First-principles data

DFT (r2SCAN) predicts that Eu2HBr4 in No. 166 has a D_calc of 5.17 g/cc, a formation energy with respect to competing phases of 29 meV per atom and an energy of cohesion of 3.68 eV/atom.
r2SCAN+U predicts that Ba6Cr5SiO16 in R32 has a D_calc of 5.59 g/cc and a formation energy with respect to competing phases of 29 meV per atom.
r2SCAN+U predicts that Mg2(PO4)F in No. 141 has a D_calc of 3.08 g/cc. When Mg2(PO4)F (wagnerite, P21/c) is measured, the density is 3.15 g/cm³ (natural mineral, specific gravity).
DFT (r2SCAN) gives La4Pb5 in No. 12 a D_calc of 8.83 g/cc, a formation energy with respect to competing phases of 6 meV per atom, an energy of cohesion of 4.07 eV/atom and a DOS at the Fermi level of 0.57 per eV per atom.